Calculated properties

a regular Si-Si bond with added Cl near the interface of SiO2 on Si0.75Ge0.25(001) strained to Si (1.6 Å into the Si0.75Ge0.25 from interface 1) was studied in HSE06 (remark: one site in one model; the passivant doesn't stay bonded at the defect; the defect moves or rebonds away from this site; its depth differs with its charge; this method missed its lab check), where its ε(+1/0) − E_VBM, Si0.75Ge0.25 equals 0.08 eV and its ε(0/-1) − E_VBM, Si0.75Ge0.25 equals 0.46 eV.
Fe on Si's site near the interface of pseudomorphic Si0.75Ge0.25 on Si(001) (2.1 Å into the Si0.75Ge0.25 from interface 1, at a site bonded to 4 Si) was studied in HISS (remark: one site in one model), where its ε(0/-1) − E_VBM, Si0.75Ge0.25 equals 0.29 eV and its ε(-1/-2) − E_VBM, Si0.75Ge0.25 equals 0.96 eV.
Within TASK, a Si vacancy near the interface of a HfO2/SiO2 bilayer on Si0.75Ge0.25(001) strained to match Si (d = 7.3 Å from interface 4 on the Si0.75Ge0.25 side, lower Si0.75Ge0.25 (001) face contacting SiO2, 1×Ge + 3×Si coordination) (remark: one site in one model; a nearby site is lower; a lower state of another sort isn't counted; includes a wider rearrangement of the stack; not converged with the cell's size; the same calculation in HSE06 missed its lab check) is found to have an ε(0/-1) − E_VBM, Si0.75Ge0.25 of 0.12 eV and an ε(-1/-2) − E_VBM, Si0.75Ge0.25 of 0.42 eV.